r²SCAN+rVV10 predicts that the reaction Al-O + HCl → Al-Cl + H-O of one molecule with one Al-O bond in non-crystalline Zr2Al2O7 (one 1.74 Å Al–O bond chosen for a low transition state, attacked Al bonded to 4 O, leaving O bonded to 2 Al and 1 Zr at 115° and 129° to the bond, in the product) (remark: a learned potential made the glass; other bonds change too; the molecule splits at another bond first; the attacked bond doesn't fully break) has an internuclear distance r between the attacked aluminum and the leaving oxygen of 1.87 Å, an internuclear distance r between the attacked aluminum and the chlorine of the attacking molecule of 2.41 Å, a r(Cl_mol···H_transferred) of 2.41 Å and a distance between the leaving-group oxygen and the transferring hydrogen of 1.00 Å.